DFT results

PBE run on AlGa3P4 (space group #215) (remark: doubtful: it includes the strain energy of another functional's geometry) finished: alloy formation enthalpy from the F-43m parent compounds AlP and GaP = 1.719 meV/atom